r²SCAN gives Lu2Ir3Si5 (space group Ibam) a reflectance (450 nm) of 38 %, a reflectance (550 nm) of 38 %, a reflectance (633 nm) of 44 % and a reflectance (650 nm) of 45 %.

r²SCAN gives the Nb-Fe-Co compound NbFe$_4$Co (space group F$\bar{4}$3m) a reflectance (450 nm) of 51 %, a reflectance (550 nm) of 61 %, a reflectance (633 nm) of 62 % and a reflectance (650 nm) of 62 %.

r²SCAN predicts that the Ca-Au-Al compound Ca$_2$Au$_7$Al$_{12}$ (space group P$\bar{3}$) has a reflectance (450 nm) of 57 %, a reflectance (550 nm) of 56 %, a reflectance (633 nm) of 62 % and a reflectance (650 nm) of 63 %.

r²SCAN gives the magnesium rhodium indium germanide Mg$_3$RhIn$_3$Ge$_2$ (space group P$\bar{6}$2m) a reflectance (450 nm) of 60 %, a reflectance (550 nm) of 57 %, a reflectance (633 nm) of 62 % and a reflectance (650 nm) of 62 %.

r2SCAN+rVV10 gives the calcium lanthanum bismuth nitride CaLa$_2$BiN (space group P4/mmm) a reflectance (450 nm) of 30 %, a reflectance (550 nm) of 17 %, a reflectance (633 nm) of 16 % and a reflectance (650 nm) of 22 %.

r²SCAN gives Ca2Rh3Ge (space group R-3m) a reflectance (450 nm) of 58 %, a reflectance (550 nm) of 61 %, a reflectance (633 nm) of 62 % and a reflectance (650 nm) of 62 %.

r²SCAN predicts that the plutonium osmium silicide PuOs$_2$Si$_2$ (space group I4/mmm) has a reflectance (450 nm) of 43 %, a reflectance (550 nm) of 42 %, a reflectance (633 nm) of 45 % and a reflectance (650 nm) of 46 %.

r²SCAN gives the Ba-Ag-Au compound BaAg$_2$Au$_3$ (space group Cmcm) a reflectance (450 nm) of 51 %, a reflectance (550 nm) of 61 %, a reflectance (633 nm) of 61 % and a reflectance (650 nm) of 61 %.